Computed values

Ru2CuO6 [P42/mnm], neutral Cu vacancy, 36-atom cell, from the pure elements / r2SCAN+D3(BJ) / defect formation enthalpy ΔHf: 2.44 eV
CoNi₃Si₄ [R3, No. 146], neutral Ni antisite on the Si site (next to 2 Co, 5 Ni and 6 Si), 32-atom supercell, referenced to the pure elements / r²SCAN / defect formation enthalpy ΔHf: -0.71 eV
CeNi₂Si₂ [I4/mmm, No. 139], neutral Ce antisite on the Ni site, 25-atom supercell, referenced to the pure elements / r²SCAN / defect formation enthalpy ΔHf: 3.20 eV
MnO [R3̄m, No. 166], neutral vacant Mn site, -3.6% biaxial (0001) strain, 28-atom supercell, O-rich conditions / LDA (remark: doubtful: it includes the strain energy of another functional's geometry) / defect formation enthalpy ΔHf: -3.22 eV
Zn₃Ga₅ [R3̄m, No. 166], neutral vacant Zn site, 32-atom host supercell, Ga-rich regime / GGA-PBEsol / defect formation enthalpy ΔHf: 0.34 eV
V₂Pt₂SSe₇ [Pm, No. 6], neutral S antisite on the Se site (site 7 of 7), 24-atom supercell, referenced to the pure elements / rVV10 / defect formation enthalpy ΔHf: -0.27 eV
In₉SnBi₂ [P4/mmm, No. 123], neutral In antisite on the Bi site, 24-atom supercell, referenced to the pure elements / r2SCAN+SOC (remark: doubtful: it includes the strain energy of another functional's geometry) / defect formation enthalpy ΔHf: -0.29 eV
Zr3RhNiAuZn3 [P3], neutral Au-on-Zn antisite, 27-atom cell, from the pure elements / GGA-PBEsol / defect formation enthalpy ΔHf: -0.06 eV
In3Ga3SeTe5 [Cm], neutral Ga vacancy (site 3 of 3), 36-atom cell, from the pure elements / HSE06+D3(BJ) (remark: doubtful: it includes the strain energy of another functional's geometry) / defect formation enthalpy ΔHf: 2.69 eV
YScGa₂N₄ [P2/m, No. 10], neutral N antisite on the Sc site, 32-atom supercell, referenced to the pure elements / BLYP (remark: doubtful: it includes the strain energy of another functional's geometry) / defect formation enthalpy ΔHf: 6.95 eV
MgTi₅ [P6̄m2, No. 187], neutral vacant Ti site (site 3 of 3), 24-atom host supercell, Ti-rich regime / HSE (remark: doubtful: it includes the strain energy of another functional's geometry) / defect formation enthalpy ΔHf: 2.19 eV
Ba₃MgAg₃ [P1̄, No. 2], neutral vacant Ba site (7-fold site), 28-atom supercell, referenced to the pure elements / r²SCAN / defect formation enthalpy ΔHf: 1.65 eV
YbGa₂Al₂ [I4/mmm, No. 139], neutral vacant Ga site, 25-atom supercell, referenced to the pure elements / r²SCAN (remark: doubtful) / defect formation enthalpy ΔHf: 0.78 eV
Sn₂OF₂ [C2/m, No. 12], neutral vacant Sn site (3-fold site), 30-atom supercell, referenced to the pure elements / rVV10 / defect formation enthalpy ΔHf: 3.48 eV
Zr6CN [P-31c], neutral N interstitial, 32-atom cell, from the pure elements / r2SCAN-L (remark: doubtful: it includes the strain energy of another functional's geometry) / defect formation enthalpy ΔHf: -3.76 eV
Pb7SeTe6 [I4/mmm], neutral Pb vacancy (site 3 of 4), 28-atom cell, from the pure elements / LDA (remark: doubtful: it includes the strain energy of another functional's geometry) / defect formation enthalpy ΔHf: 1.75 eV
MgRh2In [P4/mmm], neutral Mg vacancy, 32-atom cell, from the pure elements / HSE (remark: doubtful: it includes the strain energy of another functional's geometry) / defect formation enthalpy ΔHf: 3.88 eV
Li₄Sr₃Ge₂N₆ [C2/m, No. 12], neutral vacant Ge site, 45-atom supercell, referenced to the pure elements / PET-OMat-S (machine-learned potential) / defect formation enthalpy ΔHf: 6.66 eV
Pt₃Ag₃Te₈ [R3̄m, No. 166], neutral Ag antisite on the Te site (next to 1 Ag and 3 Pt), 28-atom supercell, referenced to the pure elements / r2SCAN+D3(BJ)-ATM / defect formation enthalpy ΔHf: 1.58 eV
PtAl₈ [I4/mmm, No. 139], neutral He interstitial, 27-atom host supercell, Al-rich regime / r2SCAN+SOC (remark: doubtful: it includes the strain energy of another functional's geometry) / defect formation enthalpy ΔHf: 3.95 eV
Sc2HfIr9 [P4/mmm], neutral N interstitial, 24-atom cell, from the pure elements / PET-OMAD-S (machine-learned potential) / defect formation enthalpy ΔHf: 0.89 eV
La₂AuAl₆Ge₄ [R3̄m, No. 166], neutral Al antisite on the Au site, 52-atom supercell, referenced to the pure elements / BEEF-vdW (remark: doubtful: it includes the strain energy of another functional's geometry) / defect formation enthalpy ΔHf: 2.04 eV
Mg₂YSnN [P4/mmm, No. 123], neutral Sn antisite on the Y site, 30-atom supercell, referenced to the pure elements / HSE (remark: doubtful: it includes the strain energy of another functional's geometry) / defect formation enthalpy ΔHf: 4.62 eV
Pt₄GeSi [P4/mmm, No. 123], neutral vacant Si site, 24-atom supercell, referenced to the pure elements / GGA-PBEsol / defect formation enthalpy ΔHf: 3.40 eV